* reaction 31/2 [NiCl2]2(g) + 55/4 SiH4(g) → Ni31Si12(s) + 7/4 SiCl4(g) + 55 HCl(g): ωB97M(2) with measured sublimation enthalpies and rev-vdW-DF2's formation energy of the solid (remark: the same calculation in ωB97M-V missed its lab check) reaction enthalpy at 298 K -39.98 eV
* reaction MoOCl4(g) + 2 CH3OH(g) → Mo(s) + 2 HCHO(g) + 1/2 O2(g) + 4 HCl(g): CCSD(T) with measured sublimation enthalpies reaction enthalpy at 298 K 3.57 eV
* the reaction RuO4(g) + 4 CO(g) → Ru(s) + 4 CO2(g): ωB97M(2) with measured sublimation enthalpies (remark: the same calculation in ωB97M-V missed its lab check) reaction enthalpy at 298 K -9.09 eV
* reaction Ti(CH3)Cl3(g) + 2 SiCl4(g) + 6 H2(g) → TiSi2(s) + CH4(g) + 11 HCl(g): ωB97M-V with measured sublimation enthalpies and rev-vdW-DF2's formation energy of the solid (remark: this method missed its lab check) reaction enthalpy at 298 K 6.52 eV
* reaction 2 MoOCl4(g) + 7/4 Si2H6(g) → MoSi2(s) + MoO2Cl2(g) + 3/2 SiCl4(g) + 21/4 H2(g): ωB97M-V with measured sublimation enthalpies and rev-vdW-DF2's formation energy of the solid (remark: this method missed its lab check) reaction enthalpy at 298 K -8.20 eV
* reaction Sc(Me-amd)3(g) + 3 AlH3(N(CH3)3)(g) → Al3Sc(s) + 3 N(CH3)3(g) + 3 CH3CHNCH3(g) + 3 HCN(g) + 6 H2(g), Me-amd: N,N'-dimethylacetamidinate: ωB97M(2) with measured sublimation enthalpies and rev-vdW-DF2's formation energy of the solid (remark: the same calculation in ωB97M-V missed its lab check) reaction enthalpy at 298 K 7.53 eV
* reaction 1/2 [RhCl3]2(g) → Rh(s) + 3/2 Cl2(g): CCSD(T) with measured sublimation enthalpies reaction enthalpy at 298 K 0.45 eV
* reaction CoH(PF3)4(g) + AlH3(N(CH3)3)(g) → CoAl(s) + N(CH3)3(g) + 4 PF3(g) + 2 H2(g): ωB97M(2) with measured sublimation enthalpies and rev-vdW-DF2's formation energy of the solid (remark: the same calculation in ωB97M-V missed its lab check) reaction enthalpy at 298 K 3.04 eV